DFT results

crystal; space group; theory; remark; calculated band gap [eV]; experimental value
C6H18Cl2N2O2Zn; P21; hybrid DFT (HSE06); -; 6.6; -
C12H17NOZn; P-1, #2; r2SCAN+rVV10; -; 2.2; -
Sc2(SeO3)(SeO4)(TeO3); P21/c; hybrid DFT (HSE06); -; 5.4; -
RbCrH2F6; C2/c; hybrid DFT (HSE06); -; 5.4; -
LiTcO4; P-1, #2; DFT (r2SCAN); -; 3.8; -
ordered Sn0.25Ge0.75Te; Pmn21, #31; hybrid DFT (HSE06); -; 0.7; -
Ni4Au2Sn7; C2/m; DFT (r2SCAN); -; 0.0; -
Rb3ZnBr5; Pnma, #62; hybrid DFT (HSE06); -; 5.0; -
ScRuRhSi; F-43m, #216; hybrid DFT (HSE06); -; 0.0; -
RbKPuF6; P-31c; hybrid DFT (HSE06); -; 4.0; -
TaOSCl7; Pnma, #62; r2SCAN+rVV10; -; 3.0; -
ordered In0.875Al0.125Sb; F-43m, #216; hybrid DFT (HSE06); -; 0.6; -
C13H17NO3; Cc, #9; r2SCAN+rVV10; -; 4.0; -
SrB2Se4; P21/c, #14; hybrid DFT (HSE06); -; 3.1; -
LiSrCuF6; P312; DFT (r2SCAN); -; 2.1; -
InSnAsSe; P3m1, #156; hybrid DFT (HSE06); -; 0.5; -
K2AuI; P21/m, #11; hybrid DFT (HSE06); -; 1.5; -
CsIrTe2; R3m, #160; hybrid DFT (HSE06); -; 1.6; -
K3Mn2Br2Cl5; I4/mmm, #139; hybrid DFT (HSE06); -; 5.2; -
NaScNp2O8; Cmmm, #65; hybrid DFT (HSE06); -; 3.1; -
ordered Ge0.5Si0.5; P-3m1, #164; hybrid DFT (HSE06); -; 0.7; Ge0.5Si0.5 (alloy, amorphous): optical gap 1.43 eV (film, hydrogenated a-Si,Ge:H, about 50 at.% Ge, magnetron sputtered, Tauc plot)
Na4Ce3NdS8; R-3m, #166; hybrid DFT (HSE06); 4f levels left out; 2.9; -
Ba3ScSn2O9; P-3m1, #164; hybrid DFT (HSE06); -; 0.0; -
InGaVF6; P312; hybrid DFT (HSE06); -; 3.2; -